{"compound": "Ti2In2N", "space_group": "#166", "method": "PBEsol", "density of electronic states g(E) within roughly 0.2 eV on either side of the Fermi level [states/eV per atom]": 0.539, "modulus of rigidity (Hill average) [GPa]": 56.59, "polycrystalline Young's modulus (Hill) [GPa]": 145.5, "elastic constant C11 [GPa]": 184.6, "elastic constant C12 [GPa]": 39.09, "elastic constant C13 [GPa]": 92.88}
{"compound": "Mo2GaB", "space_group": "#194", "system": "(11-20) surface plane, 6.2 Å thick film", "method": "r²SCAN", "density of electronic states g(E) within roughly 0.2 eV on either side of the Fermi level [states/eV per atom]": 0.781}
{"compound": "Pd5Au4Bi", "space_group": "#123", "system": "(110) surface plane, 9.5 Å thick film", "method": "WC", "density of electronic states g(E) within roughly 0.2 eV on either side of the Fermi level [states/eV per atom]": 0.545}
{"compound": "Mg2Ir3Sb", "space_group": "P-3m1", "system": "(10-10) surface, 7.7 Å film", "method": "r2SCAN+SOC", "density of electronic states g(E) within roughly 0.2 eV on either side of the Fermi level [states/eV per atom]": 0.636}
{"compound": "ZrPtPd2", "space_group": "#63", "system": "(001) surface plane, 6.9 Å thick film", "method": "PBEsol", "density of electronic states g(E) within roughly 0.2 eV on either side of the Fermi level [states/eV per atom]": 0.432}
{"compound": "Y4Al2O", "system": "(100) film, roughly 11 angstroms thick, using the ordered phase's crystallographic axes, outermost yttrium atoms replaced by erbium", "method": "PBEsol", "density of electronic states g(E) within roughly 0.2 eV on either side of the Fermi level [states/eV per atom]": 1.478, "spin polarisation in the vicinity of the Fermi level [%]": -54.31, "highest spin moment of any atom [μB]": 2.404}
{"compound": "Ti5In6", "space_group": "#71", "system": "(001) surface plane, 13.2 Å thick film", "method": "PBEsol", "density of electronic states g(E) within roughly 0.2 eV on either side of the Fermi level [states/eV per atom]": 1.117}
{"compound": "Ca6Zn5Sn", "space_group": "Immm", "system": "(001) surface, 7.7 Å film", "method": "r2SCAN+D3(BJ)", "density of electronic states g(E) within roughly 0.2 eV on either side of the Fermi level [states/eV per atom]": 0.728}
{"compound": "ScTi3In3", "space_group": "P63/m", "system": "(10-10) surface, 14.2 Å film", "method": "HSE06", "density of electronic states g(E) within roughly 0.2 eV on either side of the Fermi level [states/eV per atom]": 0.617}
{"compound": "VPd", "space_group": "#62", "system": "(110) surface plane, 7.9 Å thick film", "method": "PBEsol", "density of electronic states g(E) within roughly 0.2 eV on either side of the Fermi level [states/eV per atom]": 1.256}
{"compound": "WRhPt", "space_group": "#107", "system": "(100) surface plane, 11.0 Å thick film", "method": "PBEsol", "density of electronic states g(E) within roughly 0.2 eV on either side of the Fermi level [states/eV per atom]": 0.921}
{"compound": "Ta5RhPt4", "space_group": "#123", "method": "r2SCAN+SOC", "density of electronic states g(E) within roughly 0.2 eV on either side of the Fermi level [states/eV per atom]": 0.605}